First-principles data

When TaW₂Ti (C2/m) is calculated with r²SCAN, the Ti-site bond length averaged over the 8 nearest neighbours is 2.773 angstrom.
We ran HSE06+D3 on TiSe₂I₂ (C2/m) and found that its Ti-site bond length averaged over the 8 nearest neighbours is 2.753 angstrom.
We ran r²SCAN on WTi5 (C2/m) and found that its Ti-site bond length averaged over the 8 nearest neighbours is 2.831 angstrom.